DFT results

## cubic Ca6SiGeO2 (Fm-3m)
SevenNet-l3i5 (machine-learned potential) results
elastic Debye temperature: 430.5 K

## trigonal Cd2Zn2SSe3 (P3m1)
DFT (PBEsol) results
energy of formation: -0.61 eV per atom